reaction Rh(MeCp)(chd)* + O* → Rh(cyclo[C(CH2)CHCHCHCH])(chd)* + OH* on Rh(111) precovered with 7.6 O per nm², 1.57 nm² cell, chd: 1,3-cyclohexadiene | rev-vdW-DF2 (remark: this method missed its lab check on clean surfaces' barriers; includes a transfer of charge that depends on the cell, and is probably overstated; the layer has a lower arrangement that the search missed; the layer rearranges into a higher form than its reference, and a lower one may exist; the search may have missed a lower arrangement of the layer) | activation barrier from the separately adsorbed reactants 1.09 eV
reaction Ir(MeCp)(cod)* + O* → Ir(cyclo[C(CH2)CHCHCHCH])(cod)* + OH* on Ir(211) precovered with 7.7 O per nm², 1.82 nm² cell, cod: 1,5-cyclooctadiene | optB88-vdW//rev-vdW-DF2 (remark: the same calculation in rev-vdW-DF2 missed its lab check on clean surfaces' barriers; an adsorbed state may be short-lived) | activation barrier from the separately adsorbed reactants 1.18 eV
reaction Ru(cod)(CO)3* + O* → Ru(CO)3* + cyclo[CH(O)CH2CH2CHCHCH2CH2CH]* on Ru(0001) precovered with 7.5 O per nm², 1.59 nm² cell, cod: 1,5-cyclooctadiene | RPBE//rev-vdW-DF2 (remark: a ligand is bound by another atom than usual; the barrier may be far too high, as the path may not begin at the reactant's lowest pose; the path's real top is probably higher; only an estimate, as no saddle converged) | activation barrier from the separately adsorbed reactants 3.11 eV
conversion of adsorbed Ru(C₂H₅)F₄ and adsorbed hydrogen into adsorbed RuF₄ and adsorbed C₂H₆ on Al/Ru-terminated RuAl(110) | rev-vdW-DF2 (remark: this method missed its lab check; only an estimate, as no saddle converged) | activation barrier from the separately adsorbed reactants 2.01 eV
the reaction Hf(NH2)CpCl* + H* → Hf(NH2)(Cp)* + HCl* on Hf/N-terminated HfN(100) | optB88-vdW//rev-vdW-DF2 (remark: the same calculation in rev-vdW-DF2 missed its lab check; freeing the products takes more than this barrier; probably too high; only an estimate, as no saddle converged; a reactant or product has no intact minimum) | activation barrier from the separately adsorbed reactants 2.90 eV
surface step Pt(CH<sub>2</sub>CHCH<sub>2</sub>)<sub>2</sub>* + O* → Pt(CH<sub>2</sub>CHCH<sub>2</sub>)(CH<sub>2</sub>CCH<sub>2</sub>)* + OH* on the (111) face of platinum | RPBE//rev-vdW-DF2 | activation barrier from the separately adsorbed reactants 1.27 eV
surface reaction TiCl<sub>2</sub>(ads) + H(ads) → TiCl(ads) + HCl(ads) on Si/Ti-terminated Ti<sub>5</sub>Si<sub>3</sub>(0001) | RPBE//rev-vdW-DF2 (remark: the program warned about an electronic state; the path's real top is probably higher; probably too high; only an estimate, as no saddle converged) | activation barrier from the separately adsorbed reactants 3.04 eV
reaction Hf(MeCp)2* + H* → Hf(MeCp)* + MeCpH* on Si-terminated HfSi(210) (axes b < c < a), MeCpH: 1-methylcyclopentadiene | rev-vdW-DF2 (remark: this method missed its lab check; a lower minimum lies just before the saddle; only an estimate, as no saddle converged) | activation barrier from the separately adsorbed reactants 0.55 eV
the reaction HCl* + O* → OH* + Cl* on Al/Cu-terminated η2-CuAl(001) (axes b < c < a) | RPBE//rev-vdW-DF2 | activation barrier from the separately adsorbed reactants 0.06 eV
the reaction NH3* + Cl* → NH2* + HCl* on Si/Ti-terminated C54-TiSi2(131) (axes a < b < c) | rev-vdW-DF2 (remark: this method missed its lab check; freeing the products takes more than this barrier; a reactant or product has no intact minimum) | activation barrier from the separately adsorbed reactants 2.18 eV
the reaction NH3* + I* → NH2* + HI* on W(110) | rev-vdW-DF2 (remark: this method missed its lab check; a lower path, on which other bonds change too, may exist) | activation barrier from the separately adsorbed reactants 2.13 eV
reaction MoH2Cp2* + H* → MoHCp2* + H2* on Mo/Si-terminated tetragonal MoSi2(110) | r2SCAN+rVV10//rev-vdW-DF2 (remark: the same calculation in rev-vdW-DF2 missed its lab check) | activation barrier from the separately adsorbed reactants 0.34 eV
the reaction Al(CH3CH(CH2)CH3)3Cl* + Cu* → Al(CH3CH(CH2)CH3)2Cl* + Cu(CH3CH(CH2)CH3)* on Al/Cu-terminated θ-CuAl2(101) | RPBE//rev-vdW-DF2 (remark: only an estimate, as no saddle converged) | activation barrier from the separately adsorbed reactants 0.51 eV
reaction Mo((CH3)3CN)2(N(CH3)2)2* + O* → Mo((CH3)3CN)2(CH3NCH2)(N(CH3)2)* + OH* on Mo(321) precovered with 7.8 O per nm², 1.67 nm² cell | optB88-vdW//rev-vdW-DF2 (remark: the same calculation in rev-vdW-DF2 missed its lab check on clean surfaces' barriers; the layer rearranges into a higher form than its reference, and a lower one may exist; it may split as it lands) | activation barrier from the separately adsorbed reactants 1.99 eV
the reaction SiCH3* + H* → CH4* + Si* on Ni/Si-terminated NiSi(010) (axes b < a < c) | optB88-vdW//rev-vdW-DF2 (remark: the same calculation in rev-vdW-DF2 missed its lab check) | activation barrier from the separately adsorbed reactants 2.05 eV
conversion of Al(CH<sub>3</sub>)* + H* to Al* + CH<sub>4</sub>* over Ni<sub>2</sub>Al<sub>3</sub>(10-11) with Al termination | optB88-vdW//rev-vdW-DF2 (remark: the same calculation in rev-vdW-DF2 missed its lab check) | activation barrier from the separately adsorbed reactants 1.93 eV
the reaction ScI3* + H* → ScI2* + HI* on Al/Sc-terminated Al3Sc(111) precovered with 10.3 H per nm², 1.16 nm² cell | r2SCAN+rVV10//rev-vdW-DF2 (remark: the same calculation in rev-vdW-DF2 missed its lab check on clean surfaces' barriers; the path's real top is probably higher; only an estimate, as no saddle converged) | activation barrier from the separately adsorbed reactants 2.54 eV
step TiBr<sub>4</sub>* + SiI<sub>3</sub>* → TiBr<sub>3</sub>* + SiBrI<sub>3</sub>* on the Si-terminated (210) facet of TiSi (axes b < c < a) | RPBE//rev-vdW-DF2 (remark: an adsorbate has partly split; close to its periodic image, so may depend on the cell's size) | activation barrier from the separately adsorbed reactants 0.88 eV
reaction of adsorbed HCl with adsorbed O to give adsorbed OH and adsorbed Cl on Si-terminated PtSi(011) (lattice constants b < a < c) | rev-vdW-DF2 (remark: this method missed its lab check; the surface itself rearranges) | activation barrier from the separately adsorbed reactants 0.32 eV
surface reaction ZrI<sub>2</sub>* + H* → ZrI* + HI* on D0₂₃-structured ZrAl<sub>3</sub>(110) terminated by Al | rev-vdW-DF2 (remark: this method missed its lab check; the path's real top is probably higher; only an estimate, as no saddle converged; the top lies below the separated reactants or products) | activation barrier from the separately adsorbed reactants 1.94 eV
Me-amd* + O* → CH<sub>3</sub>NC(CH<sub>3</sub>)NCH<sub>2</sub>* + OH* on Cu(111), Me-amd: N,N'-dimethylacetamidinate | r2SCAN+rVV10//rev-vdW-DF2 (remark: the same calculation in rev-vdW-DF2 missed its lab check) | activation barrier from the separately adsorbed reactants 0.98 eV
surface reaction WOF<sub>4</sub>* + Si* ⟶ WOF<sub>3</sub>* + SiF* over Si-terminated tetragonal WSi<sub>2</sub>(112) with 14.5 nm⁻² of preadsorbed Si, 1.24 nm² cell | rev-vdW-DF2 (remark: this method missed its lab check on clean surfaces' barriers; an adsorbed state may be short-lived; the surface itself rearranges; the layer rearranges into a higher form than its reference, and a lower one may exist; the search may have missed a lower arrangement of the layer) | activation barrier from the separately adsorbed reactants 0.98 eV
*MoNI<sub>3</sub> + *H → *MoNI<sub>2</sub> + *HI over Mo/N-terminated β-phase Mo<sub>2</sub>N(001) | rev-vdW-DF2 (remark: this method missed its lab check; the program warned about an electronic state; the barrier may be far too high, as the path may not begin at the reactant's lowest pose; the path's real top is probably higher; probably too high; only an estimate, as no saddle converged) | activation barrier from the separately adsorbed reactants 2.31 eV
reaction Ni(EtCp)2* + H* → Ni(EtCp)* + EtCpH* on Ni(111), EtCpH: 1-ethylcyclopentadiene | rev-vdW-DF2 (remark: this method missed its lab check; the path may rise further; only an estimate, as no saddle converged) | activation barrier from the separately adsorbed reactants 0.38 eV